Simulation summary

[r2SCAN] MoIrSi (Pnma): mean atoms-in-molecules (AIM) basin volume for Mo = 14.0 Å^3, mean atoms-in-molecules (AIM) basin volume for Ir = 19.2 Å^3, mean atoms-in-molecules (AIM) basin volume for Si = 9.3 Å^3
[r2SCAN] La3Rh4Ga2Si2 (Immm): mean atoms-in-molecules (AIM) basin volume for La = 21.6 Å^3, mean atoms-in-molecules (AIM) basin volume for Rh = 21.9 Å^3, mean atoms-in-molecules (AIM) basin volume for Ga = 21.1 Å^3, mean atoms-in-molecules (AIM) basin volume for Si = 13.4 Å^3
[r2SCAN] BaSr7Ca4 (Cm): mean atoms-in-molecules (AIM) basin volume for Ba = 54.7 Å^3, mean atoms-in-molecules (AIM) basin volume for Sr = 45.5 Å^3, mean atoms-in-molecules (AIM) basin volume for Ca = 64.8 Å^3
[r2SCAN] AgInSn (P1): mean atoms-in-molecules (AIM) basin volume for Ag = 21.1 Å^3, mean atoms-in-molecules (AIM) basin volume for In = 24.3 Å^3, mean atoms-in-molecules (AIM) basin volume for Sn = 26.9 Å^3
[r2SCAN] Zr3Au4Zn2 (C2/m): mean atoms-in-molecules (AIM) basin volume for Zr = 14.5 Å^3, mean atoms-in-molecules (AIM) basin volume for Au = 22.3 Å^3, mean atoms-in-molecules (AIM) basin volume for Zn = 13.7 Å^3
[r2SCAN] BaRh6Sb4 (P-6m2): mean atoms-in-molecules (AIM) basin volume for Ba = 22.8 Å^3, mean atoms-in-molecules (AIM) basin volume for Rh = 18.2 Å^3, mean atoms-in-molecules (AIM) basin volume for Sb = 18.9 Å^3
[r2SCAN] PrCuSb2 (P4/nmm): mean atoms-in-molecules (AIM) basin volume for Pr = 21.5 Å^3, mean atoms-in-molecules (AIM) basin volume for Cu = 15.1 Å^3, mean atoms-in-molecules (AIM) basin volume for Sb = 30.6 Å^3
[r2SCAN] BaCuCrSe3 (P21/m): mean atoms-in-molecules (AIM) basin volume for Ba = 26.6 Å^3, mean atoms-in-molecules (AIM) basin volume for Cu = 13.1 Å^3, mean atoms-in-molecules (AIM) basin volume for Cr = 11.2 Å^3, mean atoms-in-molecules (AIM) basin volume for Se = 29.7 Å^3
[r2SCAN] Y2Pt7Ga12 (P-6): mean atoms-in-molecules (AIM) basin volume for Y = 15.9 Å^3, mean atoms-in-molecules (AIM) basin volume for Pt = 23.2 Å^3, mean atoms-in-molecules (AIM) basin volume for Ga = 13.4 Å^3
[r2SCAN] PbBi2F8 (C2/m): mean atoms-in-molecules (AIM) basin volume for Pb = 20.5 Å^3, mean atoms-in-molecules (AIM) basin volume for Bi = 15.9 Å^3, mean atoms-in-molecules (AIM) basin volume for F = 13.5 Å^3
[r2SCAN] Nb14RhSn (Cmmm): mean atoms-in-molecules (AIM) basin volume for Nb = 17.5 Å^3, mean atoms-in-molecules (AIM) basin volume for Rh = 20.6 Å^3, mean atoms-in-molecules (AIM) basin volume for Sn = 21.6 Å^3
[r2SCAN+U] Mn2Ti3W(PO4)6 (R3): mean atoms-in-molecules (AIM) basin volume for Mn = 11.7 Å^3, mean atoms-in-molecules (AIM) basin volume for Ti = 7.3 Å^3, mean atoms-in-molecules (AIM) basin volume for W = 13.2 Å^3, mean atoms-in-molecules (AIM) basin volume for P = 2.8 Å^3, mean atoms-in-molecules (AIM) basin volume for O = 15.5 Å^3
[r2SCAN] Mg5Au4Sn (P4/mmm): mean atoms-in-molecules (AIM) basin volume for Mg = 6.0 Å^3, mean atoms-in-molecules (AIM) basin volume for Au = 30.3 Å^3, mean atoms-in-molecules (AIM) basin volume for Sn = 36.1 Å^3
[r2SCAN] V2MoCo (P4/mmm): mean atoms-in-molecules (AIM) basin volume for V = 10.4 Å^3, mean atoms-in-molecules (AIM) basin volume for Mo = 17.2 Å^3, mean atoms-in-molecules (AIM) basin volume for Co = 14.6 Å^3
[r2SCAN+rVV10] C8HN4O2Rb (P2_1/c): mean atoms-in-molecules (AIM) basin volume for Rb = 25.5 Å^3, mean atoms-in-molecules (AIM) basin volume for C = 8.4 Å^3, mean atoms-in-molecules (AIM) basin volume for O = 18.3 Å^3, mean atoms-in-molecules (AIM) basin volume for N = 19.5 Å^3, mean atoms-in-molecules (AIM) basin volume for H = 3.2 Å^3
[r2SCAN] FePd4Ag (Pmmm): mean atoms-in-molecules (AIM) basin volume for Fe = 11.0 Å^3, mean atoms-in-molecules (AIM) basin volume for Pd = 15.9 Å^3, mean atoms-in-molecules (AIM) basin volume for Ag = 15.2 Å^3
[r2SCAN] BaSiF6 (R-3m): mean atoms-in-molecules (AIM) basin volume for Ba = 22.7 Å^3, mean atoms-in-molecules (AIM) basin volume for Si = 2.3 Å^3, mean atoms-in-molecules (AIM) basin volume for F = 13.2 Å^3
[r2SCAN] Hf2ZrSb (Cmcm): mean atoms-in-molecules (AIM) basin volume for Hf = 19.6 Å^3, mean atoms-in-molecules (AIM) basin volume for Zr = 18.4 Å^3, mean atoms-in-molecules (AIM) basin volume for Sb = 32.6 Å^3
[r2SCAN+U] CsNpVCl6 (P312): mean atoms-in-molecules (AIM) basin volume for Cs = 39.5 Å^3, mean atoms-in-molecules (AIM) basin volume for Np = 21.3 Å^3, mean atoms-in-molecules (AIM) basin volume for V = 11.7 Å^3, mean atoms-in-molecules (AIM) basin volume for Cl = 33.8 Å^3
[r2SCAN] Au12Ge (Im-3): mean atoms-in-molecules (AIM) basin volume for Au = 18.3 Å^3, mean atoms-in-molecules (AIM) basin volume for Ge = 13.1 Å^3
[r2SCAN] La2PdPtAl2 (Pmc2_1): mean atoms-in-molecules (AIM) basin volume for La = 22.1 Å^3, mean atoms-in-molecules (AIM) basin volume for Pd = 28.2 Å^3, mean atoms-in-molecules (AIM) basin volume for Pt = 32.7 Å^3, mean atoms-in-molecules (AIM) basin volume for Al = 13.1 Å^3
[r2SCAN] Y3ScO6 (Ia-3): mean atoms-in-molecules (AIM) basin volume for Y = 12.8 Å^3, mean atoms-in-molecules (AIM) basin volume for Sc = 8.9 Å^3, mean atoms-in-molecules (AIM) basin volume for O = 15.7 Å^3
[r2SCAN] ordered ZnGa2.5Al2.5 (C2/m): mean atoms-in-molecules (AIM) basin volume for Zn = 18.7 Å^3, mean atoms-in-molecules (AIM) basin volume for Ga = 20.4 Å^3, mean atoms-in-molecules (AIM) basin volume for Al = 13.5 Å^3
[r2SCAN+rVV10] La8SnAs5 (I-4): mean atoms-in-molecules (AIM) basin volume for La = 24.5 Å^3, mean atoms-in-molecules (AIM) basin volume for Sn = 39.5 Å^3, mean atoms-in-molecules (AIM) basin volume for As = 32.9 Å^3
[r2SCAN] La2Ru12Si7 (P-6): mean atoms-in-molecules (AIM) basin volume for La = 19.3 Å^3, mean atoms-in-molecules (AIM) basin volume for Ru = 16.8 Å^3, mean atoms-in-molecules (AIM) basin volume for Si = 11.2 Å^3
[r2SCAN+rVV10] BaLaAuS3 (Pnma): mean atoms-in-molecules (AIM) basin volume for Ba = 26.3 Å^3, mean atoms-in-molecules (AIM) basin volume for La = 20.3 Å^3, mean atoms-in-molecules (AIM) basin volume for Au = 22.7 Å^3, mean atoms-in-molecules (AIM) basin volume for S = 28.1 Å^3
[r2SCAN] Fr2RbSiF7 (Cmmm): mean atoms-in-molecules (AIM) basin volume for Fr = 37.4 Å^3, mean atoms-in-molecules (AIM) basin volume for Rb = 27.1 Å^3, mean atoms-in-molecules (AIM) basin volume for Si = 2.3 Å^3, mean atoms-in-molecules (AIM) basin volume for F = 15.2 Å^3
[r2SCAN] Ca2MgPt3Al4 (P-4m2): mean atoms-in-molecules (AIM) basin volume for Ca = 13.8 Å^3, mean atoms-in-molecules (AIM) basin volume for Mg = 6.6 Å^3, mean atoms-in-molecules (AIM) basin volume for Pt = 37.4 Å^3, mean atoms-in-molecules (AIM) basin volume for Al = 11.6 Å^3
[r2SCAN] Lu2GaSbO7 (Imma): mean atoms-in-molecules (AIM) basin volume for Lu = 11.8 Å^3, mean atoms-in-molecules (AIM) basin volume for Ga = 7.2 Å^3, mean atoms-in-molecules (AIM) basin volume for Sb = 8.8 Å^3, mean atoms-in-molecules (AIM) basin volume for O = 12.7 Å^3
[r2SCAN] SrAg3Ga3 (R-3m): mean atoms-in-molecules (AIM) basin volume for Sr = 19.9 Å^3, mean atoms-in-molecules (AIM) basin volume for Ag = 21.6 Å^3, mean atoms-in-molecules (AIM) basin volume for Ga = 19.5 Å^3
[r2SCAN] V5WCr4 (P4/mmm): mean atoms-in-molecules (AIM) basin volume for V = 11.3 Å^3, mean atoms-in-molecules (AIM) basin volume for W = 18.6 Å^3, mean atoms-in-molecules (AIM) basin volume for Cr = 14.0 Å^3
[r2SCAN+rVV10] C10H4O4Pb (P-1): mean atoms-in-molecules (AIM) basin volume for Pb = 23.6 Å^3, mean atoms-in-molecules (AIM) basin volume for H = 6.0 Å^3, mean atoms-in-molecules (AIM) basin volume for C = 10.4 Å^3, mean atoms-in-molecules (AIM) basin volume for O = 15.8 Å^3